amorphous SiO$_{2}$ with 4.1 OH per 100 Å² of surface, reaction C4H10O3P* + H* → C4H10 + HO3P* at a full inhibitor layer of butylphosphonic acid (bound by BuPO3H2 + OH* → PC4H10O3* + H2O; 3.4 per nm²), 1.45 nm² cell
functional: transition-state theory on r2SCAN+rVV10
remark: this method missed its lab check on layers' densities and losses; one patch of a glass that a learned potential made; other bonds change too; the loss may only thin the layer; the slab has a lower form; with estimated vibrations
log10 of the net rate per site in s⁻¹, ignoring competing reactions (150 °C): -26.2
log10 of the net rate per site in s⁻¹, ignoring competing reactions (250 °C): -18.8
log10 of the net rate per site in s⁻¹, ignoring competing reactions (350 °C): -13.7
log10 of the net rate per site in s⁻¹, ignoring competing reactions (450 °C): -10.0

a-Si$_{3}$N$_{4}$ with 4.3 NH$_{2}$/nm² and 4.3 NH/nm², reaction N-H* + HfCpCl3 → N-Hf(C5H5)Cl2* + HCl (HfCpCl3 = trichloro(cyclopentadienyl)hafnium) at a full inhibitor layer of acetic acid (bound by AcOH + NH2* → C2H3O2* + NH3; 4.3 per nm²), 1.16 nm² cell, gas at 10 Pa
functional: transition-state theory on rev-vdW-DF2//r2SCAN+rVV10
remark: not checked against measurements; its edge-sharing tetrahedra may be unusually reactive; one patch of a glass that a learned potential made; the slab has a lower form; with estimated vibrations
log10 of the net rate per site in s⁻¹, ignoring competing reactions (150 °C): -15.5
log10 of the net rate per site in s⁻¹, ignoring competing reactions (250 °C): -13.3
log10 of the net rate per site in s⁻¹, ignoring competing reactions (350 °C): -11.7